Simulation summary

bare amorphous HfO2 substrate, reaction [C6H7N]* + MoCl5 → [C6H7N]·MoCl5 at a full inhibitor layer of aniline (bound by aniline → C6H6N* + H*; 1.7 per nm²), 1.19 nm² cell
functional: HSE06-D3(BJ)//r2SCAN+rVV10
remark: not checked against measurements; one patch of a glass that a learned potential made
transition-state energy (relative to the separated reactants): -1.30 eV
activation barrier (from the adsorbed state): 1.48 eV
reaction energy (from the separated reactants to the separated products): 1.23 eV